First-principles data

reaction Ru(C2H5)Cp(CO)2* → RuCp(CO)2* + C2H5* on Ru(0001)
functional: harmonic transition-state theory on r2SCAN+rVV10//rev-vdW-DF2
remark: the same calculation in rev-vdW-DF2 missed its lab check on barriers
log10(k_f/s⁻¹) at 200 °C: 9.8
log10(k_f/s⁻¹) at 300 °C: 10.3
log10(k_f/s⁻¹) at 400 °C: 10.8
common logarithm of the rate constant of the back reaction in s⁻¹ per site, at 300 °C and unit coverages: -2.2
log10 of the reactive sticking coefficient at 300 °C: 0.0

loss of one H atom from adsorbed CH3CHCH to the Ni(111) surface, leaving CH3CCH* and H*
functional: harmonic transition-state theory on rev-vdW-DF2
remark: this method missed its lab check on barriers
log10(k_f/s⁻¹) at 200 °C: 10.5
log10(k_f/s⁻¹) at 300 °C: 10.9
log10(k_f/s⁻¹) at 400 °C: 11.2
common logarithm of the rate constant of the back reaction in s⁻¹ per site, at 300 °C and unit coverages: 4.4

reaction Rh(CH2CHCHCH2)(Cp)* → Rh(CH2CHCCH2)(Cp)* + H* on Rh(111)
functional: harmonic transition-state theory on r2SCAN+rVV10//rev-vdW-DF2
remark: the same calculation in rev-vdW-DF2 missed its lab check on barriers; the slab's lower magnetic state isn't used
log10(k_f/s⁻¹) at 200 °C: 7.5
log10(k_f/s⁻¹) at 300 °C: 8.3
log10(k_f/s⁻¹) at 400 °C: 8.9
common logarithm of the rate constant of the back reaction in s⁻¹ per site, at 300 °C and unit coverages: 2.0
log10 of the reactive sticking coefficient at 300 °C: 0.0

reaction Al(EtCp)(CH3)2* → Al(CH3)2* + (EtCp)* on Al/Co-terminated CoAl(110)
functional: harmonic transition-state theory on rev-vdW-DF2
remark: this method missed its lab check on barriers; only an estimate, as no saddle converged
log10(k_f/s⁻¹) at 200 °C: 11.2
log10(k_f/s⁻¹) at 300 °C: 11.7
log10(k_f/s⁻¹) at 400 °C: 12.1
common logarithm of the rate constant of the back reaction in s⁻¹ per site, at 300 °C and unit coverages: 8.6
log10 of the reactive sticking coefficient at 300 °C: 0.0

N(CH3)2* + SiH3* formation from SiH3N(CH3)2* on the (210) plane of TiSi with a terminating Si layer (unit cell edges b < c < a)
functional: harmonic transition-state theory on RPBE//rev-vdW-DF2
log10(k_f/s⁻¹) at 200 °C: 7.5
log10(k_f/s⁻¹) at 300 °C: 8.5
log10(k_f/s⁻¹) at 400 °C: 9.2
common logarithm of the rate constant of the back reaction in s⁻¹ per site, at 300 °C and unit coverages: 8.9
log10 of the reactive sticking coefficient at 300 °C: -7.2

reaction Ni(iPr-amd)2* → Ni(CH3CH(CH3)NC(CH2)NCH(CH3)CH3)(iPr-amd)* + H* on Ni/Si-terminated NiSi(111) precovered with 2.6 Si per nm², 1.54 nm² cell, iPr-amd: N,N'-diisopropylacetamidinate
functional: harmonic transition-state theory on rev-vdW-DF2
remark: this method missed its lab check on clean surfaces' barriers; the surface itself rearranges; the layer rearranges into a higher form than its reference, and a lower one may exist; may be too fast, as any rise to the separated fragments isn't counted
log10(k_f/s⁻¹) at 200 °C: -12.7
log10(k_f/s⁻¹) at 300 °C: -8.3
log10(k_f/s⁻¹) at 400 °C: -5.1

elementary step CH2C* + * → CH2* + C* on Pt(111)
functional: harmonic transition-state theory on r2SCAN+rVV10//rev-vdW-DF2
remark: the same calculation in rev-vdW-DF2 missed its lab check on barriers
log10(k_f/s⁻¹) at 200 °C: -8.3
log10(k_f/s⁻¹) at 300 °C: -4.5
log10(k_f/s⁻¹) at 400 °C: -1.9
common logarithm of the rate constant of the back reaction in s⁻¹ per site, at 300 °C and unit coverages: -0.3

loss of one H atom from adsorbed CH2NH to the Al/Rh-terminated RhAl(110) surface, leaving CHNH* and H*
functional: harmonic transition-state theory on r2SCAN+rVV10//rev-vdW-DF2
remark: the same calculation in rev-vdW-DF2 missed its lab check on barriers
log10(k_f/s⁻¹) at 200 °C: 11.9
log10(k_f/s⁻¹) at 300 °C: 12.1
log10(k_f/s⁻¹) at 400 °C: 12.3
common logarithm of the rate constant of the back reaction in s⁻¹ per site, at 300 °C and unit coverages: 7.4
log10 of the reactive sticking coefficient at 300 °C: 0.0

elementary step CHCCHCHCHC* + * → CCHCHCHC* + CH* on Ir(111)
functional: harmonic transition-state theory on r2SCAN+rVV10//rev-vdW-DF2
remark: the same calculation in rev-vdW-DF2 missed its lab check on barriers
log10(k_f/s⁻¹) at 200 °C: 2.4
log10(k_f/s⁻¹) at 300 °C: 4.5
log10(k_f/s⁻¹) at 400 °C: 5.9
common logarithm of the rate constant of the back reaction in s⁻¹ per site, at 300 °C and unit coverages: -2.0

cleavage of hydrogen from surface-bound C2H5, with C2H4 and H both staying adsorbed, on TaSi2(10-12) terminated by silicon
functional: harmonic transition-state theory on rev-vdW-DF2
remark: this method missed its lab check on barriers
log10(k_f/s⁻¹) at 200 °C: 1.8
log10(k_f/s⁻¹) at 300 °C: 3.7
log10(k_f/s⁻¹) at 400 °C: 5.0
common logarithm of the rate constant of the back reaction in s⁻¹ per site, at 300 °C and unit coverages: 6.2

dissociation of Si(CH3)(OC(CH3)(CHC(CH3)(O)))* into SiOC(CH3)(CHC(CH3)(O))* and CH3* on the Co(0001) surface
functional: harmonic transition-state theory on r2SCAN+rVV10//rev-vdW-DF2
remark: the same calculation in rev-vdW-DF2 missed its lab check on barriers
log10(k_f/s⁻¹) at 200 °C: -9.7
log10(k_f/s⁻¹) at 300 °C: -5.7
log10(k_f/s⁻¹) at 400 °C: -2.9
common logarithm of the rate constant of the back reaction in s⁻¹ per site, at 300 °C and unit coverages: 1.2

the reaction CH3CCH* → CH2CCH* + H* on N-terminated ε-TaN(10-11)
functional: harmonic transition-state theory on optB88-vdW//rev-vdW-DF2
remark: the same calculation in rev-vdW-DF2 missed its lab check on barriers
log10(k_f/s⁻¹) at 200 °C: 9.0
log10(k_f/s⁻¹) at 300 °C: 9.7
log10(k_f/s⁻¹) at 400 °C: 10.3
common logarithm of the rate constant of the back reaction in s⁻¹ per site, at 300 °C and unit coverages: 2.2
log10 of the reactive sticking coefficient at 300 °C: 0.0

splitting of CHOH* into CH* and OH* on the Mo3Si(110) surface with silicon as the outermost layer
functional: harmonic transition-state theory on RPBE//rev-vdW-DF2
log10(k_f/s⁻¹) at 200 °C: 9.6
log10(k_f/s⁻¹) at 300 °C: 10.3
log10(k_f/s⁻¹) at 400 °C: 10.8
common logarithm of the rate constant of the back reaction in s⁻¹ per site, at 300 °C and unit coverages: -1.2

the reaction Mo((CH3)3CN)2(N(CH3)2)2* → Mo((CH3)3CN)2(CH3NCH2)(N(CH3)2)* + H* on Mo(110) precovered with 9.1 H per nm², 1.75 nm² cell
functional: harmonic transition-state theory on rev-vdW-DF2
remark: this method missed its lab check on clean surfaces' barriers; may be too fast, as any rise to the separated fragments isn't counted
log10(k_f/s⁻¹) at 200 °C: 10.1
log10(k_f/s⁻¹) at 300 °C: 10.7
log10(k_f/s⁻¹) at 400 °C: 11.0
log10 of the reactive sticking coefficient at 300 °C, neglecting site blocking by the layer: 0.0

the reaction SiF3CH3* → CH3* + SiF3* on Si-terminated C49-TiSi2(021) (axes a < c < b)
functional: harmonic transition-state theory on RPBE//rev-vdW-DF2
log10(k_f/s⁻¹) at 200 °C: -12.7
log10(k_f/s⁻¹) at 300 °C: -8.5
log10(k_f/s⁻¹) at 400 °C: -5.5
common logarithm of the rate constant of the back reaction in s⁻¹ per site, at 300 °C and unit coverages: -8.5
log10 of the reactive sticking coefficient at 300 °C: -24.9

transfer of one oxygen atom from adsorbed MoO(NH)(OH) to the Mo/N-terminated β-Mo2N(001) surface to leave adsorbed Mo(NH)(OH)
functional: harmonic transition-state theory on rev-vdW-DF2
remark: this method missed its lab check on barriers
log10(k_f/s⁻¹) at 200 °C: 3.5
log10(k_f/s⁻¹) at 300 °C: 5.2
log10(k_f/s⁻¹) at 400 °C: 6.3
common logarithm of the rate constant of the back reaction in s⁻¹ per site, at 300 °C and unit coverages: 6.6